At the HSE06 level, monoclinic C16H30N2O4 (space group No. 5) shows a computed band gap of 6.64 eV. According to HSE06, triclinic C19H13N3 (space group No. 2) has a computed band gap of 3.63 eV. At the r²SCAN level, tetragonal Ag8YZn4 (space group No. 139) shows a computed band gap of 0.00 eV. According to r²SCAN, La2Ag3AuSn4 (space group P-4m2) has a computed band gap of 0.00 eV.